DFT results

At the r²SCAN level, CrAu₇Bi (space group Pm) shows a formation energy of -0.03 eV per atom.
At the r2SCAN+rVV10 level, LaCo₂As₃ (space group C2/c) shows a formation energy of -0.67 eV per atom.
According to r²SCAN, L21 Rh₂MnAl has a formation energy of -0.85 eV per atom.
According to r²SCAN, KNaTiF6 (space group Pnma) has a formation energy of -3.48 eV per atom.
According to r²SCAN, LaVMn₂ (space group P4/nmm) has a formation energy of -0.05 eV per atom.
At the r2SCAN+U level, Ga₂Mo₃O₁₂ (space group Pbcn) (spin polarisation off) shows a formation energy of -1.98 eV per atom.
According to HSE06, BaSnRuO5 (space group R3m) has a formation energy of -1.75 eV per atom.
According to r²SCAN, Sn₂Si (space group Imm2) has a formation energy of 0.12 eV per atom.
According to r²SCAN, Ca₂Cu₂S₃ (space group P6₃/mmc) has a formation energy of -1.47 eV per atom.
According to r2SCAN+rVV10, Ag₅S₃ (space group I4/m) (spin polarisation off) has a formation energy of -0.03 eV per atom.
According to r²SCAN, GeTaO₄ (space group C2/c) has a formation energy of -2.43 eV per atom.
According to r2SCAN+rVV10, NiHfTe4 (space group P63/mmc) has a formation energy of -0.52 eV per atom.
At the r²SCAN level, ZrTiVMn3 (space group P-3m1) shows a formation energy of -0.15 eV per atom.
According to r2SCAN+rVV10, AgScSe₂ (space group P3m1) (spin polarisation off) has a formation energy of -1.25 eV per atom.
At the r²SCAN level, Sr2TaMoO6 (space group I4/m) shows a formation energy of -2.98 eV per atom.
According to r2SCAN+rVV10, Hf₂VN₄ (space group C2/m) has a formation energy of -1.65 eV per atom.
At the r2SCAN+rVV10 level, NiHfSe₄ (space group P2) shows a formation energy of -0.92 eV per atom.
According to r2SCAN+rVV10, C3H (space group R-3m) has a formation energy of -0.02 eV per atom.
According to r²SCAN, Ga₄O₃ (space group P2₁/c) has a formation energy of -1.49 eV per atom.
At the r²SCAN level, Ru₂WO₆ (space group P2₁/c) shows a formation energy of -1.60 eV per atom.
At the r2SCAN+rVV10 level, C14 Laves phase NbFe₂ shows a formation energy of -0.03 eV per atom. As measured, it has a formation enthalpy of -14.7 kcal/mol, or -0.212 eV/atom (298 K).
At the r2SCAN+rVV10 level, NbMoMn3P5 (space group Pnnm) shows a formation energy of -0.71 eV per atom.
According to r²SCAN, NaRuO₂F₂ (space group I-42m) has a formation energy of -1.87 eV per atom.
According to r²SCAN, CuHf₂O₅ (space group P1) has a formation energy of -2.98 eV per atom.